First-principles data

additional He atom in a-TaN, in one cell, at the highest saddle of the easiest endless path, with nearby atoms N 1.92, Ta 1.93, N 1.94, Ta 2.02, Ta 2.05, N 2.13 Å away by DFT-r2SCAN (remark: a learned potential made the glass) -> atoms-in-molecules (AIM) net charge on the He atom -0.13 e, est. partial vol. of He 3.9 Å³, maximum atomic displacement in the host (occurring for Ta) 0.24 Å